Simulation summary

Within r²SCAN+rVV10, the reaction Si-Si + HCl → Si-Cl + H-Si of one molecule with one Si-Si bond in hydrogenated a-Si containing 10 atomic percent hydrogen (represented by H₁₂Si₁₀₈) (at one reaction site screened for a low transition-state energy, with a 2.29 Å bond, first shell of attacked Si: 4 Si, of leaving Si: 4 Si at 62°, 111° and 138° from that bond) (remark: a learned potential made the glass; some cells of the glass have a lower form; the attacked bond doesn't fully break) is found to have a zero-point correction to the transition-state energy (relative to the free gas and the empty glass) of -0.06 eV.
An O atom (bonded to 1 In, 1 Ga and 1 Zn; to 1 In, 1 Ga and 2 Zn without the defect; 3.26 Å from the defect) at an O vacancy (charge +2; the missing O was bonded to 1 In, 1 Ga and 2 Zn; nearest metals Zn at 1.5 Å, Ga at 2.3 Å, In at 2.4 Å, Ga at 3.2 Å and Zn at 3.3 Å) in reduced-density amorphous InGaZnO₄ (ρ = 5.53 g cm⁻³) was studied in DFT-r2SCAN (remark: such values missed their lab check; a learned potential made the glass), where its quadrupole coupling C_Q of ¹⁷O equals 5.23 MHz and its field-gradient asymmetry η equals 0.17.
a HfSSe monolayer (S-Hf-Se from the bottom) on SnS₂, the upper layer displaced by 1/6 of the long diagonal of the cell relative to AbC CbA stacking (lateral sites named A, B, C from below, anions in upper case, cations in lower case, layers strained to a common in-plane lattice, AbC AcB at 1/3) was studied in r²SCAN+rVV10 (remark: not checked against measurements), where its energy relative to AbC AcB stacking equals 37.64 meV per unit cell, its interlayer spacing between the facing atomic planes equals 3.423 Å and its electrostatic potential step (vacuum above minus below) equals -69.7 mV.
Within PBE0-D3(BJ) on r²SCAN+rVV10 geometries, one NH3 molecule in glassy GeO₂ (at one cell's bottleneck, in a ring of 7 Ge and 7 O atoms, centred 1.79 Å from the nearest atom of the undisturbed glass, closest contact H to O 1.69 Å) (remark: not checked against measurements; a learned potential made the glass; a lower path may be missing) is found to have a barrier to permeation (highest point of the easiest path through the glass, relative to the free gas) of 0.30 eV and a barrier to diffusion (highest point of the easiest path through the glass, relative to the lowest site) of 1.40 eV.
Within HISS, missing O atom with Cl added, near the boundary of amorphous HfO₂ on amorphous SiO₂ (0.3 angstroms inside the HfO₂ (amorphous) from interface 1) (remark: one site in one model; a lower structure may be missing; not checked against measurements) is found to have a binding energy (positive if bound) relative to a free Cl atom (Fermi level at the VBM of amorphous HfO2) of -0.19 eV and a binding energy (positive if bound) relative to a free Cl atom (Fermi level at mid-gap of amorphous HfO2) of 2.98 eV.
Within DFT-r2SCAN, V₂AlC (space group No. 194) (MAX phase, [21̄1̄0] shear in the (0001) plane with the other five stress components relaxed) is found to have a strain normal to the plane (at 15.8% shear strain) of 2.5 % and a strain normal to the plane (at 17.5% shear strain) of 2.9 %.
A Ga atom (bonded to 4 O; 2.94 Å from the defect) at interstitial H (charge -1; as a hydroxyl; nearest metals Ga at 2.5 Å, In at 2.5 Å, In at 2.9 Å, In at 2.9 Å and Ga at 2.9 Å) in amorphous In-Ga-O with In:Ga = 2:1 was studied in HSE06 on r²SCAN geometries (remark: such values missed their lab check; a learned potential made the glass; metals trap two of the electrons, and in HSE06 such forms are almost never as stable as charge +1; includes a lasting rearrangement of the glass), where its quadrupole coupling C_Q of ⁷¹Ga equals -15.3 MHz.
a C vacancy near the interface of SiO2 on the polar faces of 4H-SiC (model 3) (3.2 Å into the 4H-SiC from interface 2, the C face, (000-1), of 4H-SiC against SiO2, at a site bonded to 4 Si) was studied in TASK (remark: one site in one model; shallow levels aren't counted; includes a wider rearrangement of the stack; the carrier is trapped on other atoms nearby; involves a charge that breaks a bond of the interface's own), where its stable charge with the Fermi level at the VBM of 4H-SiC equals 2 e and its stable charge with the Fermi level at the CBM of 4H-SiC equals -2 e.
Within HSE06 on r²SCAN geometries, an O atom (bonded to 2 Ga and 1 Zn; 3.18 Å from the defect) at interstitial H (charge -1; as H on metal; nearest metals Zn at 1.7 Å, Ga at 1.7 Å, Ga at 3.2 Å, Ga at 3.3 Å and Ga at 3.4 Å) in amorphous Ga-Zn-O with Ga:Zn = 2:1 (remark: such values missed their lab check; a learned potential made the glass; usually not the lowest form at this charge; includes a lasting rearrangement of the glass; the sign means little, as η is near 1) is found to have a quadrupole coupling C_Q of ¹⁷O of 5.81 MHz.
Within DFT-HSE06, a vacancy on the B sublattice in h-BN (net magnetization 2 μB (q = -1), 1 μB (q = -2)) is found to have a mass-weighted displacement ΔQ between the charge states (-1/-2) of 5.57 amu^½ Å and a largest displacement of an atom between the charge states (-1/-2) of 1.01 Å.
The reaction O-H* + SiH(NMe2)3 → O-SiH(NMe2)2* + HNMe2 (first ligand exchange) on hydroxylated wurtzite ZnO(10-10), with 3.0 terminal OH, 3.0 bridging OH and 3.0 H2O per nm² (1.34 nm² cell) was studied in transition-state theory on HSE06-D3(BJ)//r²SCAN+rVV10 (remark: r2SCAN+rVV10 missed its lab check on barriers; a higher saddle may lie on the way; a lower path may exist), where its log10 of the rate constant of crossing the barrier in s⁻¹ (from the adsorbed state, 100 °C) equals 6.0, its log10 of the rate constant of crossing the barrier in s⁻¹ (from the adsorbed state, 200 °C) equals 7.4, its log10 of the rate constant of crossing the barrier in s⁻¹ (from the adsorbed state, 300 °C) equals 8.3 and its log10 of the rate constant of crossing the barrier in s⁻¹ (from the adsorbed state, 400 °C) equals 9.0.
Within r²SCAN+rVV10, a gain peak (mostly the C-H stretch of CH3 bonded to Ru and Si; the higher in wavenumber of 2 such) in the infrared difference spectrum (after less before, reacting groups only, field normal to the surface, 20 cm-1 line width) of the step SiHMe3 → SiMe3* + H* on bare Ru(0001) surface (cell covering 1.0 square nanometres) (remark: not checked against measurements; the product may have lower forms) is found to have an infrared intensity gained (per cell, as that of one line of the same height) of 6.2 km/mol.